Computed values

Calculations on monoclinic Rb$_3$K$_3$H$_4$F$_2$ (C2, no. 5) with r2SCAN meta-GGA yield an average distance from the Rb site to its 6 nearest neighbors of 2.891 angstrom.